DFT results

InGaZnO4 (P2/m), Sn on Ga's site next to W on In's site, with its cations ordered, on the In site with 6 O neighbours at a mean 2.19 Å, net spin 1 μB at charge +3 and 2 μB at charge +2 / r2SCAN (remark: the same atoms are lower as another defect; the pair isn't bound at some charges; from an extrapolated curve; such barriers missed their lab check, and real ones can be far lower) / electron capture barrier Eb (classical, CCD, initial charge state q = +3): 0.06 eV / nonradiative electron capture barrier in the Marcus approximation, charge state +3 before capture: 0.07 eV / Marcus barrier for hole capture in charge state +2: 0.16 eV
aluminium nitride, vanadium incorporated on the Al sublattice, net spin 0 μB at charge +2 and 1 μB at charge +1 / r2SCAN (remark: such barriers missed their lab check, and real ones can be far lower) / Eb,p (classical, CC diagram, q = +1 before capture): 0.08 eV / Marcus barrier for hole capture in charge state +1: 0.07 eV
monoclinic hafnium(IV) oxide (P2₁/c), Nb_{Hf}–Hᵢ center, net spin 0 μB at charge +2 and 1 μB at charge +1, in a metastable form at charge +1 / HISS (remark: the pair isn't bound at some charges; such barriers missed their lab check, and real ones can be far lower) / electron capture barrier Eb (classical, CCD, initial charge state q = +2): 0.67 eV / nonradiative electron capture barrier in the Marcus approximation, charge state +2 before capture: 0.67 eV
elemental silicon, C_{Si}–N_{Si} center, net spin 1 μB at charge 0 and 0 μB at charge -1 / r2SCAN (remark: such barriers missed their lab check, and real ones can be far lower) / electron capture barrier Eb (classical, CCD, initial charge state q = 0): 0.40 eV / nonradiative electron capture barrier in the Marcus approximation, charge state 0 before capture: 0.32 eV / Marcus barrier for hole capture in charge state -1: 0.24 eV